Computed values

compound  space group  case  method  remark  result
adlayer of Me-amd on Si-terminated CoSi2(111)  -  1.49 nm² cell, Me-amd: N,N'-dimethylacetamidinate  rev-vdW-DF2  not checked against measurements; the surface itself rearranges; the thin slab's top layer has slid  mean formation energy per adsorbate (4.0 per nm², against CH4(g), NH3(g) and H2(g)) 3.68 eV
the gas-phase dissociation SiF3(dmp)⁺ (rearranged) → SiF2(dmp)⁺ + F  -  dmp: 3-dimethylaminopropyl  ωB97M-V//ωB97X-D3(BJ)  not checked against measurements  dissociation energy at 0 K 3.33 eV
a-InGaZnO4 at a low density of 4.75 g/cm³  -  In atom (bonded to 5 O at 2.05 to 2.24 Å) (the higher in coupling of 2 such), defect-free quenched configuration #3  DFT (r2SCAN)  such values missed their lab check, which had only other elements; a learned potential made the glass  quadrupole coupling C_Q of ¹¹⁵In 143 MHz; field-gradient asymmetry η 0.69
beta-Si3N4  P6_3/m  As on the Si site (AsSi), ground-state configuration in each charge state  hybrid DFT (HSE06)  not checked against measurements  transition level above valence band (+1/-1) 3.13 eV; pressure coefficient of the transition level's height above the valence band (+1/-1) 8 meV/GPa; pressure coefficient of the transition level's depth below the conduction band (+1/-1) 6 meV/GPa
amorphous In-Ga oxide (In:Ga = 1:5)  -  O atom (neighbours Ga at 1.87 Å (which has 4 O), Ga at 2.00 Å (4 O), In at 2.32 Å (6 O), In at 2.39 Å (5 O); 2.94 Å from the defect) at an O vacancy (charge +1; the missing O was bonded to 1 In and 2 Ga; nearest metals In at 2.0 Å, Ga at 2.0 Å, Ga at 3.1 Å, Ga at 3.1 Å and Ga at 3.5 Å)  HSE06 on r2SCAN geometries  a learned potential made the glass; this form is never the stable one in HSE06  net s spin on the atom (in its PAW sphere) 0.011 electrons; net p spin on the atom (in its PAW sphere) 0.054 electrons
polar orthorhombic (Pca21) ZrO2 with K on 6.25% of the cation sites and compensating vacancies on 4.69% of the O sites  -  cell and ions relaxed to zero stress, single Zr30K2O61 SQS cell  r2SCAN+rVV10  a more distorted form of the stress-free polar phase is lower  volume per cation site 34.29 Å³; mean polar displacement of the anions from their fluorite sites 0.303 Å
GeI4 as a crystalline solid  -  molecular crystal, space group Pa-3, 8 formula units per primitive cell, hypothetical packing copied from the Si analogue  rev-vdW-DF2  -  mean Ge-I bond length 2.550 Å; shortest intermolecular I-I contact 4.04 Å
diamond cubic Si  -  F-F pair (F_i–F_i), ground-state configuration in each charge state  hybrid DFT (HSE06)  the pair may not be bound  lowest principal value of the elastic dipole (positive if it expands the crystal) (charge +2, Fermi level at the valence band top) 8.8 eV; middle principal value of the elastic dipole (positive if it expands the crystal) (charge +2, Fermi level at the valence band top) 16.1 eV; highest principal value of the elastic dipole (positive if it expands the crystal) (charge +2, Fermi level at the valence band top) 23.0 eV
tetragonal GeO2  -  Mo on the Ge site (MoGe), ground-state configuration in each charge state  DD-r2SCAN  the supercell may bias an open shell's anisotropy; not checked against measurements  lowest principal value of the elastic dipole (positive if it expands the crystal) (charge +1, Fermi level at the valence band top) 7.6 eV; middle principal value of the elastic dipole (positive if it expands the crystal) (charge +1, Fermi level at the valence band top) 8.0 eV; highest principal value of the elastic dipole (positive if it expands the crystal) (charge +1, Fermi level at the valence band top) 15.5 eV
MnP-type PtSi(010) with one N adatom per surface cell  -  periodic surface cell of 134 Å²  PBEsol + spin-orbit coupling + Boltzmann transport  the same calculation in r2SCAN missed its lab check on pure metals  diffuseness 1 - p of electron scattering (share of drift momentum lost, 0 if specular) 0.687; added resistivity times thickness per surface of a thick film (averaged over current directions) 19.07 μΩ cm nm; added resistivity times thickness per surface of a thick film (current along [100]) 18.46 μΩ cm nm; added resistivity times thickness per surface of a thick film (current along [001]) 19.63 μΩ cm nm; diffuse-scattering cross-section per defect 49.7 Å²; rise in resistivity times thickness over the clean surface's, scaled to one defect per nm² 13.81 μΩ cm nm
KTaO3 in its perovskite form  -  (001)-oriented film under -2% biaxial strain, space group P4mm, pseudocubic setting with a ≤ b  PBEsol on r2SCAN+rVV10 geometries  not checked against measurements  mean Born effective charge of K along a 1.16 e; mean Born effective charge of K along b 1.16 e; mean Born effective charge of K along c 1.17 e; mean Born effective charge of Ta along a 8.57 e; mean Born effective charge of Ta along b 8.57 e; mean Born effective charge of Ta along c 7.38 e
electron-induced heterolytic cleavage NClBr → NCl⁺ + Br⁻ in the gas phase  -  -  PBE0-D3(BJ)//ωB97X-D3(BJ)  not checked against measurements  thermochemical threshold energy at 0 K 9.23 eV